Calculated properties

PBEsol predicts that lithium hexafluorotantalate (LiTaF6) (space group P42/mcm) has a bulk elastic modulus of 32 GPa.
PET-OMat-S (machine-learned potential) gives TiTaHf2O8 (space group C222) a bulk elastic modulus of 171 GPa.